Simulation summary

clean Ge(100)-p(2×2) with buckled dimers, band of the C-C stretch of CH3 bonded to C (mixed with the rock of CH3 bonded to N; the highest in wavenumber of 3 such; one mode per cell) at the reacting site after the step Hf(NEtMe)4 → Hf(NEtMe)3* + NEtMe*, lateral cell size 1.3 nm² by r2SCAN+rVV10 (remark: the product may have lower forms) -> harmonic wavenumber 1105 cm-1
H-terminated Si(100)-(2×1) (one H per dimer atom), band of the bend of CH bonded to two C (mixed with the C-C stretch of CH bonded to two C; the 2nd highest in wavenumber of 7 such; one mode per cell) at the reacting site after the step Si-H* + CoCp2 → Si-C5H5* + CoH(C5H5), lateral cell size 1.2 nm² by r2SCAN+rVV10 (remark: the product may have lower forms) -> harmonic wavenumber 1309 cm-1
4H-SiC, complex formed by a C antisite on the Si site and a vanadium substitutional on Si, 4H polytype, charge +1, Cs symmetry, local vibrational mode: the 2nd highest of 6 found about its light atoms, mostly of atoms other than the defect's C, in a phonon gap by RPBE at r2SCAN's lattice (remark: its lab check passed, but had no case like this; the defect has a further local mode, which wasn't calculated) -> harmonic wavenumber 718 cm-1
zinc-blende SiGe (F-43m), C_Si–V_Si complex, an ordered alloy, charge -1, Cs symmetry, local vibrational mode: the highest of 3 by PBEsol at r2SCAN's lattice (remark: the ground state's spin is unsure; the cell may be too small) -> harmonic wavenumber (64-site cell, one k-point) 522 cm-1
HfO2(-111) (monoclinic, hydroxylated, terminal OH 2.3/nm², bridging OH 2.3/nm²), band of the antisymmetric Ga-C stretch of CH2 bonded to C and Ga (one mode per cell) at the reacting site after the step O-H* + GaEt3 → O-GaEt2* + C2H6, lateral cell size 1.3 nm² by rev-vdW-DF2 (remark: such values missed their lab check in r2SCAN+rVV10; the product may have lower forms) -> harmonic wavenumber 548 cm-1
monoclinic ZrO2 (P21/c), Be_Zr defect, charge -2, C1 symmetry, local vibrational mode: the 2nd highest of 2 by PBEsol at r2SCAN's lattice (remark: its lab check passed, but had no case like this; may lie within the host's longitudinal optical band) -> harmonic wavenumber 847 cm-1
Mo(110) with no preadsorbed species, band of the torsion of CH3 bonded to C (one mode per cell) at the reacting site after the step Ru(dmbd)(CO)3 → Ru(dmbd)(CO)2* + CO* (dmbd = 2,3-dimethylbutadiene), lateral cell size 1.1 nm² by r2SCAN+rVV10 (remark: such values missed their lab check in r2SCAN+rVV10; the product may have lower forms) -> harmonic wavenumber 322 cm-1, harmonic wavenumber with D in place of H 277 cm-1
surface-hydroxylated α-Al2O3(0001) with bridge-bonded OH at an areal density of 15.3 nm⁻², band of the scissor of CH2 bonded to C and Ru (one mode per cell) at the reacting site after the step Ru(dmbd)(CO)3 → Ru(dmbd)(CO)2* + CO (dmbd = 2,3-dimethylbutadiene), lateral cell size 1.4 nm² by DFT-PBEsol (remark: such values missed their lab check in r2SCAN+rVV10; the product may have lower forms) -> harmonic wavenumber 1429 cm-1